r²SCAN + harmonic transition-state theory gives an O vacancy near the interface in Hf0.5Zr0.5O2/SiO2/Si(001) (0.1 Å into the amorphous SiO2 from interface 2, the first interface of SiO2 with Hf0.5Zr0.5O2, total charge 0, reaction: the O vacancy + H2 → 2 H on its cations) (remark: one path at one site in one model; only H's modes are counted; no tunnelling; not checked against measurements) a forward-rate isotope ratio, H over D, at T = 125 °C of 2.1, a forward-rate isotope ratio, H over D, at T = 400 °C of 2.0, a hydrogen/deuterium rate ratio of the back reaction at 125 °C of 1.5 and a hydrogen/deuterium rate ratio of the back reaction at 400 °C of 1.4.
r²SCAN + harmonic transition-state theory gives a Si dangling bond (backed by two Si and one O) near the interface of SiO2 on Si0.75Ge0.25(001) strained to Si (0.7 Å into the Si0.75Ge0.25 from interface 2, total charge +1, reaction: Si-H + H in a bond of the channel → bare Si + H2) (remark: one path at one site in one model; the H2 is bound to the site; only H's modes are counted; no tunnelling; the same calculation in HSE06 missed its lab check) a forward-rate isotope ratio, H over D, at T = 125 °C of 3.4, a forward-rate isotope ratio, H over D, at T = 400 °C of 2.1, a hydrogen/deuterium rate ratio of the back reaction at 125 °C of 4.2 and a hydrogen/deuterium rate ratio of the back reaction at 400 °C of 2.6.
r²SCAN + harmonic transition-state theory gives a regular Al-O bond near the interface of amorphous ZrO2 on amorphous Al2O3 (1.0 Å into the amorphous Al2O3 from interface 1, total charge 0, reaction: Al-O + H2 → Al-H + H-O) (remark: one path at one site in one model; only H's modes are counted, with one too many at the saddle; no tunnelling; not checked against measurements) a forward-rate isotope ratio, H over D, at T = 125 °C of 1.3, a forward-rate isotope ratio, H over D, at T = 400 °C of 1.2, a hydrogen/deuterium rate ratio of the back reaction at 125 °C of 1.2 and a hydrogen/deuterium rate ratio of the back reaction at 400 °C of 1.0.
r²SCAN + harmonic transition-state theory predicts that an O vacancy near the o-Hf0.5Zr0.5O2(100)/a-SiO2 interface (1.8 Å into the amorphous SiO2 from interface 1, total charge +1, reaction: Si-H-Si → Si-Si + H on a nearby anion) (remark: one path at one site in one model; only H's modes are counted; no tunnelling; not checked against measurements) has a forward-rate isotope ratio, H over D, at T = 125 °C of 2.1, a forward-rate isotope ratio, H over D, at T = 400 °C of 1.7, a hydrogen/deuterium rate ratio of the back reaction at 125 °C of 4.1 and a hydrogen/deuterium rate ratio of the back reaction at 400 °C of 2.5.
r²SCAN + harmonic transition-state theory predicts that an O vacancy near the interface of monoclinic-phase HfO2(001) on an amorphous SiO2 layer (2.2 Å into the amorphous SiO2 from interface 1, total charge 0, reaction: among the atoms of Si-Si + HF, a step that breaks Hf-F, O-Si, Si-F, Si-O and Si-H and forms Si-H and Si-F) (remark: one path at one site in one model; a more direct path may be much lower; only H's modes are counted, with one too many at the saddle; no tunnelling; not checked against measurements) has a forward-rate isotope ratio, H over D, at T = 125 °C of 1.1, a forward-rate isotope ratio, H over D, at T = 400 °C of 1.1, a hydrogen/deuterium rate ratio of the back reaction at 125 °C of 1.1 and a hydrogen/deuterium rate ratio of the back reaction at 400 °C of 1.1.
r²SCAN + harmonic transition-state theory gives an ordinary carbon-carbon bond near the boundary between SiO2 and the polar faces of the 4H polytype of SiC (model 4) (1.1 Å into the 4H-SiC from interface 1, the Si face, (0001), of 4H-SiC against SiO2, total charge 0, reaction: C-C + H2O → C-OH + H-C) (remark: one path at one site in one model; only H's modes are counted, with one too many at the saddle; no tunnelling; not checked against measurements) a forward-rate isotope ratio, H over D, at T = 125 °C of 1.6, a forward-rate isotope ratio, H over D, at T = 400 °C of 1.4, a hydrogen/deuterium rate ratio of the back reaction at 125 °C of 1.3 and a hydrogen/deuterium rate ratio of the back reaction at 400 °C of 1.2.
r²SCAN + harmonic transition-state theory predicts that non-defect In-O bond near the interface of a-InGaZn4O7 covered by a-HfO2 (0.7 Å into the amorphous InGaZn4O7 from interface 2, total charge 0, reaction: among the atoms of In-O + H2O, a step that breaks Zn-O, O-Hf, Hf-O, Hf-O and O-H and forms In-O, Zn-O, Hf-O and O-H) (remark: one path at one site in one model; a more direct path may be much lower; only H's modes are counted; no tunnelling; not checked against measurements) has a forward-rate isotope ratio, H over D, at T = 125 °C of 1.6, a forward-rate isotope ratio, H over D, at T = 400 °C of 1.4, a hydrogen/deuterium rate ratio of the back reaction at 125 °C of 1.5 and a hydrogen/deuterium rate ratio of the back reaction at 400 °C of 1.5.
r²SCAN + harmonic transition-state theory gives an N vacancy near the interface of Si3N4 on polar Al0.25Ga0.75N surfaces (3.9 Å into the Al0.25Ga0.75N from interface 1, the metal face, (0001), of Al0.25Ga0.75N against Si3N4, total charge +2, reaction: H in the N vacancy → the vacancy + H on a nearby anion) (remark: one path at one site in one model; only H's modes are counted; no tunnelling; not checked against measurements) a forward-rate isotope ratio, H over D, at T = 125 °C of 1.3 and a forward-rate isotope ratio, H over D, at T = 400 °C of 1.4.